Computed values

Compound  Space group  Case  Functional  Result
B6As5Sb  Cm  -2% biaxial strain in the (001) plane  GFN1-xTB (tight binding)  calculated smallest direct gap 1.301 eV
Ir3Co4Ni  P4mm  on the lattice of Ir3Co4Pt  DFT-r2SCAN  total magnetic moment per atom 1.46 μB per atom